Y3LuCo4C4 in I-42m
functional: hybrid DFT (HSE06)
net magnetic moment μ: 0.65 μB/atom

Ti2CrMn2Fe in #12, lattice fixed to that of Zr2CrMn2Fe
functional: r2SCAN+rVV10
remark: doubtful
net magnetic moment μ: 1.25 μB/atom

NdCoSi3 in #107
functional: DFT (r2SCAN)
net magnetic moment μ: 0.67 μB/atom

Cu3Au-type PtNi3, under biaxial strain of +0.5% in the (001) plane
functional: DFT (r2SCAN)
net magnetic moment μ: 0.72 μB/atom
experiment: unstrained PtNi3 (Cu3Au type, Pm-3m): saturation moment per atom 0.415 μB (0 K, ordered state)

GdGaAl3 in I4mm
functional: PBEsol+SOC
net magnetic moment μ: 1.37 μB/atom

GdSc4 in #139
functional: MVS
remark: not the ground state
net magnetic moment μ: 1.54 μB/atom

Ni5Pb in #155, lattice fixed to that of Pd5Pb
functional: hybrid DFT (HSE06)
remark: doubtful: the cell isn't fully relaxed
net magnetic moment μ: 0.58 μB/atom

BaCoSO in P21/m
functional: HSEsol
net magnetic moment μ: 0.00 μB/atom

Cr2Ni in Fd-3m, on the lattice of Cr2Ir
functional: LDA (VWN)
net magnetic moment μ: 0.00 μB/atom

MnFe2Pt in #139
functional: hybrid DFT (HSE06)
remark: not the ground state
net magnetic moment μ: 2.68 μB/atom

MnRh2Al3 in #123, under biaxial strain of -1.5% in the (001) plane
functional: PBEsol+SOC
net magnetic moment μ: 0.39 μB/atom

Hf2CrN3 in Immm
functional: HISS
net magnetic moment μ: 0.58 μB/atom

ZrCo4Sn in #216
functional: DFT (r2SCAN)
net magnetic moment μ: 1.01 μB/atom

Cr3MnIn2 in #99
functional: DFT (r2SCAN)
remark: doubtful
net magnetic moment μ: 0.07 μB/atom

Mn2AuC in #12
functional: PBEsol+SOC
net magnetic moment μ: 1.28 μB/atom

RuCoPbO6 in #149, under an applied pressure of 6 GPa
functional: v2-sregTM
net magnetic moment μ: 0.30 μB/atom

HfTi2Cu3 in P-3m1
functional: DFT (r2SCAN)
net magnetic moment μ: 0.48 μB/atom

CrRu in Pm-3m
functional: WC
net magnetic moment μ: 0.89 μB/atom

Fe2Ni in #65
functional: vdW-DF2
net magnetic moment μ: 1.89 μB/atom

MoAgNi2 in #119, lattice fixed to that of MoRuNi2
functional: DFT (LDA)
net magnetic moment μ: 0.00 μB/atom

SmNi2P2 in #69, under biaxial strain of +1% in the (001) plane
functional: HSE03
net magnetic moment μ: 0.00 μB/atom

Sr2RuZnO6 in #12
functional: PBEsol+SOC
net magnetic moment μ: 0.20 μB/atom

Gd3ScS in #221
functional: hybrid DFT (HSE06)
net magnetic moment μ: 4.95 μB/atom

MnRhCoSi in #216
functional: r2SCAN+rVV10
net magnetic moment μ: 1.25 μB/atom

VZrS3Te in #156
functional: DFT (LDA)
net magnetic moment μ: 0.19 μB/atom

Mo3Mn3Ir3SiGe2 in Imm2
functional: r2SCAN+rVV10
remark: doubtful
net magnetic moment μ: 0.52 μB/atom

CoNiTe2O2 in #99, under biaxial strain of +1.2% in the (001) plane
functional: DFT (r2SCAN)
net magnetic moment μ: 0.57 μB/atom

SrNiMnZn in R3m
functional: DFT (r2SCAN)
net magnetic moment μ: 1.05 μB/atom

monoclinic NiWO4, under biaxial strain of -3% in the (100) plane
functional: DFT (r2SCAN)
remark: not the ground state
net magnetic moment μ: 0.33 μB/atom

VZnGa2 in #123
functional: DFT (PBEsol)
net magnetic moment μ: 0.13 μB/atom

Gd2BiO2 in #139, under biaxial strain of -2% in the (001) plane
functional: DFT (r2SCAN)
net magnetic moment μ: 2.80 μB/atom

Fe3Cu in #139
functional: DFT (PBEsol)
net magnetic moment μ: 1.78 μB/atom